Simulation summary

At the optB88-vdW//r²SCAN+rVV10 level, the reaction Ru(chd)(cymene·H)* + H2 → Ru(cymene·H)(H2)* + chd on amorphous WO3 with 4.1 OH per nm² (a model of tungsten's native oxide), carrying the product of O-H* + Ru(cymene)(chd) → O-Ru(chd)(cymene·H)* (1.46 nm² cell) (remark: not checked against measurements; a higher saddle may lie on the way; a lower path may exist; an unconfirmed saddle; one patch of a glass that a learned potential made) shows an activation barrier (from the adsorbed state) of 1.14 eV and a transition-state energy (relative to the separated reactants) of 1.04 eV.
According to optB88-vdW//r²SCAN+rVV10, the reaction MoCl5 → MoCl5* (between the inhibitors) at a full inhibitor layer of butanethiol (bound by BuSH → C4H9S* + ½ H2; 6.1 per nm²), less one molecule per cell, on clean W(110) surface (1.48 nm² cell) (remark: not checked against measurements; the adsorbed precursor is ionized, so this holds only at about one per cell; the inhibitors move aside, over an unknown barrier; the reference layer relaxed to a lower form; the top may be a constrained point on the way into the layer) has an activation barrier (from the adsorbed state) of 0.69 eV.
At the HSE06-D3(BJ)//r²SCAN+rVV10 level, the reaction [C2H4S2]H* + Ru(EtCp)2 → [C2H4S2]Ru(EtCp)* + EtCpH (Ru(EtCp)2 = bis(ethylcyclopentadienyl)ruthenium) at a full inhibitor layer of 1,2-ethanedithiol (bound by ethanedithiol + NH2* → C2H5S2* + NH3; 3.4 per nm²) on amorphous Si3N4 with 4.3 NH2 and 4.3 NH per nm² (1.16 nm² cell) (remark: not checked against measurements; crowded by its periodic images; its edge-sharing tetrahedra may be unusually reactive; one patch of a glass that a learned potential made; the reference layer relaxed to a lower form; the slab has a lower form) shows an activation barrier (from the adsorbed state) of 1.87 eV.
At the optB88-vdW//r²SCAN+rVV10 level, the reaction Ru(acac)(CO)2* + H2 → RuH(CO)2* + Hacac on amorphous SiO2 with 4.1 OH per nm², carrying the product of O-H* + Ru(acac)2(CO)2 → O-Ru(acac)(CO)2* + Hacac (1.45 nm² cell) (remark: not checked against measurements; one patch of a glass that a learned potential made; the precursor's own reaction is doubtful; the slab has a lower form) shows an activation barrier (from the adsorbed state) of 0.87 eV, a transition-state energy (relative to the separated reactants) of 0.21 eV, a reaction energy (from the separated reactants to the adsorbed products) of -0.81 eV, a reaction energy (from the separated reactants to the separated products) of 0.94 eV, a reaction energy (from the separated reactants to the separated products, with the surface annealed) of 0.79 eV and a desorption energy of the gaseous product of 1.74 eV.